[PBEsol on HSE06 geometries] alpha-Al2O3 in R-3c, Ge on Al's site next to Si on Al's site, charge -1, spin 1/2, about C3 symmetry, nucleus: Al with 6 O at 1.87 to 2.07 Å, 2.87 Å from the atom with the most spin (remark: this charge is never the stable one): ²⁷Al quadrupolar coupling constant = 3.46 MHz, Voronoi spin population of the atom = 0.066 electrons
[r2SCAN on HSE06 geometries] wurtzite AlN in P63mc, Ga on Al's site next to S on N's site, charge 0, spin 1/2, about Cs symmetry, nucleus: Al with 4 N at 1.87 to 1.90 Å, 4.93 Å from the atom with the most spin, mean of 2 alike: ²⁷Al quadrupolar coupling constant = 2.21 MHz, Voronoi spin population of the atom = 0.009 electrons